{"formula": "amorphous InGaZnO4 (cooled at 270 K/ps)", "case": "metal atom (of those within 4 Å) whose 1s level changes most at an O vacancy (charge +2)", "xc": "LAK ΔSCF on r2SCAN geometries", "remark": "not checked against measurements; a learned potential made the glass; some sites aren't minima in HSE06; some sites include a lasting rearrangement of the glass", "scatter (1σ) of the core-level In 3d binding-energy shift (over 13 sites where that is In) [eV]": 0.26}
{"formula": "amorphous In-Ga-Zn-O (In:Ga:Zn = 10:1:1)", "case": "nearest metal to an H on metal at interstitial H (charge -1)", "xc": "HSE06 ΔSCF on r2SCAN geometries", "remark": "not checked against measurements; a learned potential made the glass; some sites include a lasting rearrangement of the glass; most sites probably have a lower form", "scatter (1σ) of the core-level In 3d binding-energy shift (over 14 sites where that is In) [eV]": 0.24}
{"formula": "amorphous In-Ga-Zn-O (In:Ga:Zn = 4:1:1)", "case": "metal with a share of the trapped electrons at an O vacancy holding one H (charge -1; with two electrons trapped on metals)", "xc": "r2SCAN ΔSCF", "remark": "not checked against measurements; a learned potential made the glass; most sites may ionize in a larger cell; some sites aren't minima in HSE06; some sites include a lasting rearrangement of the glass; most sites are probably less stable than at charge +1", "scatter (1σ) of the core-level In 3d binding-energy shift (over 13 sites where that is In) [eV]": 0.22}
{"formula": "amorphous In-Ga-Zn oxide (In:Ga:Zn = 5:1:6)", "case": "nearest metal to an H on metal at interstitial H (charge -1)", "xc": "HSE06 ΔSCF on r2SCAN geometries", "remark": "not checked against measurements; a learned potential made the glass; some sites include a lasting rearrangement of the glass; most sites probably have a lower form", "scatter (1σ) of the core-level In 3d binding-energy shift (over 6 sites where that is In) [eV]": 0.28, "scatter (1σ) of the core-level Zn 2p binding-energy shift (over 9 sites where that is Zn) [eV]": 0.13}
{"formula": "amorphous In-Ga-Zn oxide (In:Ga:Zn = 4:2:3)", "case": "metal atom (of those within 4 Å) whose 1s level changes most at an O vacancy (charge +2)", "xc": "r2SCAN ΔSCF", "remark": "not checked against measurements; a learned potential made the glass; some sites include a lasting rearrangement of the glass", "scatter (1σ) of the core-level In 3d binding-energy shift (over 8 sites where that is In) [eV]": 0.12}
{"formula": "amorphous indium zinc oxide with an atomic In:Zn ratio of 5:1", "case": "nearest metal to an H on metal at interstitial H (charge -1)", "xc": "r2SCAN ΔSCF", "remark": "not checked against measurements; a learned potential made the glass; some sites include a lasting rearrangement of the glass; most sites probably have a lower form", "scatter (1σ) of the core-level In 3d binding-energy shift (over 7 sites where that is In) [eV]": 0.36}
{"formula": "amorphous indium gallium oxide with an atomic In:Ga ratio of 2:1", "case": "metal atom (of those within 4 Å) whose 1s level changes most at interstitial H (charge +1)", "xc": "LAK ΔSCF on r2SCAN geometries", "remark": "not checked against measurements; a learned potential made the glass; some sites include a lasting rearrangement of the glass", "scatter (1σ) of the core-level In 3d binding-energy shift (over 6 sites where that is In) [eV]": 0.24}
{"formula": "amorphous In-Ga oxide (In:Ga = 3:1)", "case": "metal atom (of those within 4 Å) whose 1s level changes most at interstitial H (charge +1)", "xc": "LAK ΔSCF on r2SCAN geometries", "remark": "not checked against measurements; a learned potential made the glass; some sites include a lasting rearrangement of the glass", "scatter (1σ) of the core-level In 3d binding-energy shift (over 12 sites where that is In) [eV]": 0.33}